Simulation summary

lanthanum yttrium nitride (LaY3N4) (space group P4/nmm, no. 129)
functional: PBEsol
bulk modulus B0: 129 GPa

In2Nb4N3 (space group P-6m2)
functional: r²SCAN
cell volume per atom: 14.2 Å^3/atom

lanthanum osmium selenide (La2OsSe) (space group R-3m, no. 166)
functional: HSE06
calculated band gap: 0.00 eV

magnesium zinc sulfide (Mg2Zn22S23) (space group Pm, no. 6)
functional: r²SCAN
rigidity modulus: 33 GPa
Young's modulus (Y): 86 GPa

zinc-blende BP (space group F-43m), (110) surface
functional: r2SCAN+rVV10
VBM depth below vacuum: 5.71 eV

magnesium zinc aluminum oxide (MgZnAl2O5) (space group P3m1, no. 156), (01-13) facet
functional: r²SCAN
remark: may be polar
γ_surf: 1.51 J m-2

NaAlGeSe4 (space group I-4, no. 82)
functional: r2SCAN+rVV10
ΔHf: -0.81 eV/atom

LiIn5Se4S4 (space group F-43m, no. 216)
functional: r2SCAN+rVV10
ΔHf: -0.83 eV/atom

Ti-Co-Ir compound TiCoIr6 (space group Fm-3m, no. 225)
functional: r²SCAN
mass density: 18.76 g/cm^3
decomposition energy ΔEd (compound minus competing phases): 68 meV atom⁻¹
atomization energy per atom: 6.86 eV/atom

AgCuMgSiS4 (space group I-4)
functional: HSE06
cell volume per atom: 20.3 Å^3/atom

CsAgHg2Si2Te6 (space group P-1, no. 2)
functional: PBEsol
cell volume per atom: 36.5 Å^3/atom

Mg-Cu-Be compound Mg3Cu3Be (space group P3m1, no. 156), (0001) facet
functional: PBEsol
γ_surf: 0.85 J m-2

iron gallium antimonide (Fe6GaSb3) (space group R3m, no. 160)
functional: r²SCAN
cell volume per atom: 16.1 Å^3/atom

Sr-Pd-Be compound SrPd3Be2 (space group P6/mmm, no. 191), neutral Vac_Pd
functional: r2SCAN with the RPA's correction
RPA-corrected palladium vacancy formation energy: 2.60 eV

ZrNiSi2 (space group P4/nmm)
functional: r²SCAN
remark: the magnetic order is undecided
magnetic moment: 0.00 μB/atom

W2Os5SiB2 (space group P4/mbm)
functional: the RPA on formation and cohesion (on r2SCAN's orbitals)
formation energy from exact exchange plus RPA correlation (EXX+RPA): -0.22 eV/atom
cohesive energy in the random-phase approximation: 7.81 eV/atom